Calculated properties

Compound  Method  Remark  Reaction enthalpy for bond cleavage at 298 K [kJ mol⁻¹]
gas-phase reaction BMe2(OiPr) → BMe(OiPr) + Me  r2SCAN-D4//PBE0-D3(BJ)  not checked against measurements  394.3